We ran HSEsol on Ca2SiSe4 (Fddd) and found that its magnetic moment per atom is 0.00 μ_B/atom.
When Ti7Rh (C2/m, monoclinic) is calculated with PBE, the calculated energy gap is 0.00 eV.
We ran PBE on Ni (Fm-3m) and found that its ρ_calc is 8.95 g/cm3, its ΔE vs. competing phases is 0 meV/atom, its E_coh is 4.76 eV atom⁻¹ and its total DOS at the Fermi energy is 1.70 per eV per atom. Experiment gives it a density of 8880 kg/m³ (fcc) and a cohesive energy of 4.435 eV per atom.
When LiV4O4F (P21/m) is calculated with r2SCAN+rVV10, the largest site-resolved magnetic moment is 2.06 Bohr magnetons, the magnetization is 0.00 T and the energetic preference for ferromagnetism over the lowest-lying alternative ordering is -439 meV per magnetic atom.
We ran r2SCAN0 on elpasolite-type K2NaGaF6 and found that its heat of formation is -3.17 eV atom⁻¹.
When Rb3AsTe3 (P-1, triclinic) is calculated with HSE06, the calculated energy gap is 2.10 eV.
When HgAt (I4/mmm, tetragonal) is calculated with r2SCAN+rVV10, the ρ_calc is 9.25 g/cm3 and the ΔE vs. competing phases is -22 meV/atom.
When PbAs2O6 (P-31m, trigonal) is calculated with r2SCAN, the heat of formation is -1.39 eV atom⁻¹.